DFT results

Compound  Case  Method  Remark  Result
HCOOH adsorbed on O-precovered Mo(110) with 10.7 O atoms per nm²  surface cell area 1.12 nm²  rev-vdW-DF2  the layer rearranges into a lower form than its reference  shortest bond from adsorbate O to surface Mo 2.20 Å; longest O-C bond length within the adsorbate 1.28 Å; C-H bond length within the adsorbate 1.10 Å; O-H bond length within the adsorbate 1.06 Å
CF3COOH adsorbed on bare β-Mo2N(001)  coverage 0.69 per nm², intact  vdW-DF2  the surface is metastable, as it has a lower form  shortest bond from adsorbate O to surface Mo 2.10 Å